Computed values

[HISS] model 2 of the a-HfO₂/a-SiO₂ interface with a nearby O vacancy and added F, z = 1.0 Å into amorphous HfO₂, with z = 0 at interface 1 (remark: one site in one model; a lower structure may be missing; not checked against measurements): passivation reaction energy referenced to F₂ molecules, with the Fermi level at mid-gap of amorphous HfO₂ (negative = exothermic) = -5.34 eV, passivation energy relative to HF less 1/2 H₂, E_F at midgap of amorphous HfO₂ (negative if exothermic) = -2.30 eV
[r2SCAN] triply Si-backbonded Si dangling-bond defect with additional F close to where HfSiO₄ meets the (001) face of silicon, 0.6 Å into the silicon from its lower (001) interface with HfSiO₄ (interface 2) (remark: one site in one model; the site was built around H, so may be tight; a lower structure may be missing; not checked against measurements): passivation reaction energy referenced to molecular F₂ (E_F at Si mid-gap, negative = exothermic) = -4.93 eV, defect passivation energy with HF as the reactant and 1/2 H₂ as the byproduct (Fermi energy at the center of the silicon bandgap, negative if exothermic) = -2.11 eV